When Ba substituting for Ti in anatase (TiO<sub>2</sub>) (dopant-favourable growth limit, (Δμ_Ba, Δμ_Ti) = (-6.29, -7.8) eV with respect to the elements) is calculated with r2SCAN with HSE06 band edges (remark: not converged with the cell's size; not checked against measurements), the defect formation energy of the 0 charge state for E<sub>F</sub> at the valence band edge is 6.45 eV, the defect formation energy of the -1 charge state for E<sub>F</sub> at the valence band edge is 8.76 eV, the defect formation energy of the -2 charge state for E<sub>F</sub> at the valence band edge is 10.31 eV and the formation energy with the Fermi level at midgap is 6.45 eV.

When the reaction Si-O + H2O → Si-OH + H-O of one molecule with one Si-O bond in a-Al<sub>2</sub>SiO<sub>5</sub> (attack at the Si of one SiO4 unit, 1.61 Å bond taken as typical, leaving O shared by 2 Si with a bridging angle of 144°) is calculated with r2SCAN+rVV10 (remark: a learned potential made the glass; other bonds change too; the highest of 2 saddles; a higher saddle may lie on the way), the ΔE<sub>ZPE</sub> at the TS (vs. free gas + empty glass) is 0.00 eV.

We ran transition-state theory on r2SCAN+rVV10 (no better than guessing on published processes) on the initial uptake of tetrakis(dimethylamido)molybdenum with no inhibitor on Si(100)-(2×1) with H-Si-Si-H dimers versus OH-terminated amorphous SiO<sub>2</sub> (4.1 groups/nm²) (gas-phase precursor at a pressure of 10 Pa) (remark: this method missed its lab check on sticking probabilities; first steps on ideal surfaces, not a film's selectivity; one patch of a glass that a learned potential made; the slab has a lower form; this approach missed its lab check on selectivity; uptake on H-terminated Si may be too high; uptake on SiO2 may be too high) and found that its log10 of the ratio of the uptake rate on H-terminated Si to that on SiO<sub>2</sub> at 150 °C is -5.9, its log10 of the ratio of the uptake rate on H-terminated Si to that on SiO<sub>2</sub> at 250 °C is -5.8 and its log10 of the ratio of the uptake rate on H-terminated Si to that on SiO<sub>2</sub> at 350 °C is -5.6.

We ran r2SCAN on N trapped at a vacancy of C in cubic tantalum carbide TaC [Fm-3m, no. 225] (N at a site neighboring 6 Ta) (remark: not checked against measurements) and found that its binding energy of interstitial nitrogen to the vacancy excluding ZPE (positive for attraction) is 5.23 eV and its ZPE-corrected binding energy of interstitial nitrogen to the vacancy (positive for attraction) is 5.29 eV.

We ran HSE06 on r2SCAN geometries on an O atom (of a hydroxyl; neighbours Zn at 1.97 Å (which has 4 O), In at 2.13 Å (6 O); H at 0.986 Å; 0.99 Å from the defect) at interstitial H (charge +1; as a hydroxyl; nearest metals Zn at 2.6 Å, In at 2.6 Å, In at 2.8 Å, Zn at 2.8 Å and Ga at 3.0 Å) in a-InGaZnO (In:Ga:Zn = 1:1:2) (remark: such values missed their lab check; a learned potential made the glass) and found that its C_Q(¹⁷O) is 6.80 MHz and its asymmetry parameter of the nuclear quadrupole interaction is 0.56.

We ran r2SCAN on a Zn atom (neighbours O at 1.89, 1.95 and 1.99 Å; nearest metal In at 2.80 Å; 1.53 Å from the defect) at an O vacancy (charge +1; the missing O was bonded to 1 In and 2 Zn; nearest metals Zn at 1.5 Å, In at 2.0 Å, Zn at 2.6 Å, Zn at 3.3 Å and Zn at 3.4 Å) in a-InGaZnO (In:Ga:Zn = 2:1:3) (remark: not checked against measurements; a learned potential made the glass; it may ionize in a larger cell; the isotropic part lacks core polarization; this form is never the stable one in HSE06) and found that its a<sub>iso</sub>(⁶⁷Zn) is 66.7 MHz, its smallest-magnitude principal value of the ⁶⁷Zn hyperfine tensor is 58.4 MHz, its principal value of A(⁶⁷Zn) with the second-largest magnitude is 63.4 MHz and its ⁶⁷Zn hyperfine coupling A<sub>zz</sub> (largest-magnitude principal value) is 78.3 MHz.

We ran DD-RSH-CAM on Zr substituting for Mg in rutile MgF<sub>2</sub> [P4<sub>2</sub>/mnm, no. 136] and found that its q<sub>max</sub> (stable charge states) is 2 e and its lowest stable net charge is -2 e.

We ran HSE06 on extra O atom at an interstitial site near the amorphous Al<sub>2</sub>O<sub>3</sub>/amorphous InGaZnO<sub>4</sub> interface (5.3 Å into the amorphous InGaZnO4 from interface 2, bonded to 1 Ga + 1 O + 1 Zn at charge +2, bonded to 1 Ga + 2 In at charge -2, Fermi level at the VBM of amorphous InGaZnO4, against O2 molecules) (remark: one site in one model; not converged with the cell's size; its depth differs with its charge; not checked against measurements) and found that its formation energy of the defect with charge q = -2 is 4.93 eV.

We ran scalar-relativistic PBE0 on an isolated pair of neutral As and Y atoms (lowest electronic state found, classical scattering by the repulsive part of the potential, by centre-of-mass energy) (remark: not checked against measurements) and found that its σ<sub>m</sub> at 100 eV is 4.56 Å², its σ<sub>m</sub> at 300 eV is 2.77 Å², its σ<sub>m</sub> at 1000 eV is 1.47 Å² and its σ<sub>m</sub> at 3000 eV is 0.779 Å².

We ran r2SCAN on tetragonal P42/nmc HfO<sub>2</sub> (coherent with the (111) plane of the polar phase at -1% biaxial strain, in its own most stable orientation) (remark: the same calculation in r2SCAN+rVV10 missed its lab check; functionals disagree widely; the atoms moved further after the cell was relaxed, which leaves some stress) and found that its average clamped static dielectric constant is 48.8, its static ε<sub>zz</sub> at fixed strain, z along the film normal and the fourfold axis at about 55° to z is 63.1, its lowest eigenvalue of the clamped static dielectric tensor is 16.9, its ε<sub>2</sub>^S (static, ε<sub>1</sub>^S ≤ ε<sub>2</sub>^S ≤ ε<sub>3</sub>^S, principal values) is 44.4 and its highest principal static relative permittivity at constant strain is 85.0.

When gaseous LaCl3(thf) (thf: tetrahydrofuran) is calculated with PBE0-D3(BJ), the closest La-Cl separation between the central atom and its ligands is 2.606 Å, the longest La-Cl bond length, centre to ligand is 2.617 Å, the distance from the central La to the ligand O atom is 2.452 Å, the q<sub>IAO</sub> of the central La is 1.14 e and the QTAIM charge on the central La is 2.12 e.

We ran r2SCAN-D4//ωB97X-D3(BJ) on Sn(SiCl<sub>3</sub>)Cl<sub>3</sub>(g) dissociating to SnCl<sub>3</sub>(g) and SiCl<sub>3</sub>(g) (remark: not checked against measurements) and found that its bond strength (BDE, 0 K) is 2.34 eV.

We ran HSE06 on r2SCAN geometries on an O atom (bonded to 1 In, 1 Ga and 2 Zn; 2.85 Å from the defect) at an O vacancy (charge 0; the missing O was bonded to 3 In and 1 Ga; nearest metals Ga at 1.6 Å, In at 1.8 Å, In at 2.4 Å, In at 2.7 Å and In at 3.4 Å) in amorphous In-Ga-Zn oxide (In:Ga:Zn = 3:1:1) (remark: such values missed their lab check; a learned potential made the glass) and found that its C_Q(¹⁷O) is -2.54 MHz.

We ran PBE0-D3(BJ)//ωB97X-D3(BJ) on the gas-phase dissociation GaH2Ph → GaHPh + H (remark: not checked against measurements) and found that its bond strength (BDE, 0 K) is 3.32 eV.

We ran DD-PBE0 on HSE06 geometries on a pair made of Al substituting for Ga and an interstitial F atom in monoclinic indium gallium zinc oxide InGaZnO<sub>4</sub> [P2/m, no. 10] (Ga and Zn ordered in rows, charge +2, spin 3/2, about C1 symmetry, nucleus: Ga with 5 O at 1.89 to 2.10 Å, 4.38 Å from the atom with the most spin) and found that its ⁶⁹Ga nuclear quadrupole coupling eQV_zz/h is 12.9 MHz and its local spin population from Voronoi analysis is -0.013 electrons.

When interstitial H in amorphous Ga-Zn oxide (Ga:Zn = 5:1) (mean over sites) is calculated with r2SCAN (remark: a learned potential made the glass; not checked against measurements; the RPA puts such levels lower in energy; some of its traps are shallow in r2SCAN, and may ionise in a larger cell), the (+1/-1) CTL below the CBM is -0.41 eV and the energy of the conduction band minimum relative to the (+1/-1) transition level, after any downhill hop at each charge is -0.39 eV.

We ran a mean-field microkinetic model on RPBE//rev-vdW-DF2 (worse than guessing on published processes) on thermal ALD of Ru on Ru(0001) from Ru(dmpd)2, then chd (doses: 10 Pa for 2 s then 100 Pa for 10 s, with 5 s purges, chd: 1,3-cyclohexadiene, dmpd: 2,4-dimethylpentadienyl) (remark: this model missed its lab check; the model has no sink for the precursor's carbon, so any that stays limits growth; no growth of Ru; that may be false, as this functional puts deposition too far uphill) and found that its net growth per cycle of ruthenium at a deposition temperature of 100 °C is 0.00 atoms/nm².

We ran r2SCAN + defect scattering theory on a vacant Al site in cubic Al<sub>3</sub>Lu intermetallic [Pm-3m, no. 221] (remark: not checked against measurements) and found that its residual resistivity increase per at.% of defects, dilute limit is 11.1 μΩ cm per at.%.

We ran harmonic transition-state theory on optB88-vdW//rev-vdW-DF2 on scission of AlBr<sub>2</sub>* into AlBr* and Br* on γ-TiAl(110) terminated by Al (remark: the same calculation in rev-vdW-DF2 missed its lab check on barriers) and found that its 200 °C forward rate constant, log10(k/s⁻¹) is 9.6, its 300 °C forward rate constant, log10(k/s⁻¹) is 10.1, its 400 °C forward rate constant, log10(k/s⁻¹) is 10.4 and its log10(k<sub>rev</sub>/s⁻¹) at 300 °C, per site at unit coverages is 11.6.

When an O atom (bonded to 2 In and 1 Ga; 3.39 Å from the defect) at an O vacancy holding two H (charge +2; as one H on metal and a hydroxyl; the missing O was bonded to 2 In and 1 Ga; nearest metals Ga at 1.9 Å, In at 2.3 Å, In at 2.3 Å, Ga at 3.6 Å and In at 3.7 Å) in amorphous In-Ga oxide (In:Ga = 1:1) is calculated with r2SCAN (remark: not checked against measurements; a learned potential made the glass; without the cell's charged background, about 0.2 eV higher per unit of positive charge; with the core hole its sign may differ), the ΔE<sub>B</sub>(O 1s, initial state) with respect to the pristine-film O average is -0.35 eV and the initial-state ΔBE(O 1s) vs. the same atom without the defect is 0.28 eV.

When Li2RhAl [F-43m] is calculated with RPBE + Boltzmann transport (remark: the same calculation in r2SCAN missed its lab check), the phonon-limited electrical resistivity at 295 K is 7.61 μΩ cm, the phonon-limited electrical resistivity at 373 K is 9.98 μΩ cm and the phonon-limited electrical resistivity at 673 K is 18.9 μΩ cm.

When the cleavage of the Ge–Si bond by aqueous OH⁻ in the GeH(SiH<sub>3</sub>)F-SiH<sub>3</sub> cluster model of SiGe (3 added explicit waters, c(etchant) = 1 mol/L, along the associative path) is calculated with ωB97M-V/C-PCM//B3LYP-D4 (remark: this method missed its lab check; the change with temperature is unreliable; rough, as its top isn't a saddle; a lower path may exist; ωB97M-V's barriers for Ge and SiGe are far above those from measured etch rates), the log10 k (Eyring, per bond, k in s⁻¹, 80 °C, 1 M etchant) is -9.8.

When wurtzite Ga<sub>0.75</sub>Sc<sub>0.25</sub>N with 4.17% In on the cation sublattice (zero pressure, one Ga<sub>34</sub>Sc<sub>12</sub>In<sub>2</sub>N<sub>48</sub> SQS) is calculated with HSE06 on r2SCAN+rVV10 geometries (remark: this method missed its lab check), the calculated VBM–CBM gap (counting any defect levels) is 3.5 eV.

When wurtzite ZnS with 8.33% Mg on the cation sublattice (stress-free, Zn<sub>44</sub>Mg<sub>4</sub>S<sub>48</sub> SQS supercell, one configuration, monodomain) is calculated with PBEsol (remark: not checked against measurements), the stiffness tensor element c<sub>11</sub> is 121 GPa, the stiffness tensor element c<sub>12</sub> is 59 GPa, the stiffness tensor element c<sub>13</sub> is 46 GPa, the stiffness tensor element c<sub>33</sub> is 142 GPa and the stiffness tensor element c<sub>44</sub> is 27 GPa.

When H2 adsorbed on amorphous SiO2 with 4.1 OH per nm², carrying the product of O-H* + Mo(PhEt)2 → O-Mo(PhEt)(PhEt·H)* (1.45 nm² cell, gas at 10 Pa) is calculated with transition-state theory on HSE06-D3(BJ)//r2SCAN+rVV10 (remark: not checked against measurements; one patch of a glass that a learned potential made; the precursor's own reaction is doubtful; the slab has a lower form), the log₁₀ of the equilibrium fractional surface coverage of the undissociated molecule at 250 °C, reactions excluded is -7.5.

When an O atom (bonded to 3 In and 1 Zn; 2.73 Å from the defect) at interstitial H (charge -1; as H on metal; nearest metals Zn at 1.8 Å, In at 1.9 Å, Ga at 2.9 Å, Zn at 3.1 Å and In at 3.1 Å) in amorphous In-Ga-Zn oxide (In:Ga:Zn = 3:2:1) is calculated with LAK on r2SCAN geometries (remark: such values missed their lab check; a learned potential made the glass; usually not the lowest form at this charge), the C_Q(¹⁷O) is 3.32 MHz.

When a pair of neutral Fe and Mo atoms in vacuum (most stable electronic state found, E = 0 for the dissociated atoms) is calculated with scalar-relativistic MP2 (remark: not checked against measurements; far from CCSD(T), as second order isn't enough), the V(r = 1.2 Å) is 26.42 eV, the V(r = 1.8 Å) is 1.893 eV and the V(r = 2 Å) is -5.377 eV.

We ran CCSD(T)//PBE0-D3(BJ) on the gas-phase reaction [In(OH)3]2 → 2 In(OH)3 (remark: not checked against measurements) and found that its dissociation enthalpy at 298 K is 207.2 kJ/mol.

We ran optB88-vdW//rev-vdW-DF2 on cyclo[C(CHCH<sub>3</sub>)CHCHCHCH]* + O* → cyclo[C(CHCH<sub>2</sub>)CHCHCHCH]* + OH* on Ni(111) (remark: not checked against measurements) and found that its reaction energy at infinite separation of the adsorbed species is 0.13 eV.

We ran r2SCAN + T-matrix and Boltzmann transport on Sb substituting for Ga in α-Ga<sub>2</sub>O<sub>3</sub> [R-3c, no. 167] (uncharged defects, mean over crystal directions) (remark: this method missed its lab check) and found that its lattice contribution to the thermal conductivity at room temperature with 1 × 10¹⁷ defects per cm³ is 16.3 W m-1 K-1, its lattice thermal conductivity κ<sub>L</sub> (300 K, 1e18 defects/cm³) is 16.3 W m-1 K-1, its κ<sub>L</sub> at room temperature with 1 × 10¹⁹ defects/cm³ is 16.0 W m-1 K-1, its lattice thermal conductivity at room temperature for a defect concentration of 1 × 10²⁰ cm⁻³ is 14.0 W m-1 K-1 and its κ<sub>lat</sub>(300 K) at a defect concentration of 1×10²¹ cm⁻³ is 8.71 W m-1 K-1.

We ran ωB97M-V//ωB97X-D3(BJ) on gaseous Mg(tBu)Cl (name: (tert-butyl)chloromagnesium) (remark: not checked against measurements) and found that its ionisation energy (vertical) is 8.45 eV, its adiabatic ionization energy is 7.68 eV, its EA_v is 0.01 eV, its EA_adiab is 0.60 eV and its first VDE of the corresponding monoanion is 1.15 eV.

When polar orthorhombic (Pca21) HfO2 with Al on 12.5% of the cation sites and Ta on 12.5% of the cation sites (stress-free, one quasi-random Hf24Al4Ta4O64 cell, uniform polarization reversal through the tetragonal structure) is calculated with HSE06 on r2SCAN+rVV10 geometries (remark: the tetragonal structure is no minimum here, so the path may pass by others), the calculated VBM–CBM gap (at the transition state) is 5.5 eV.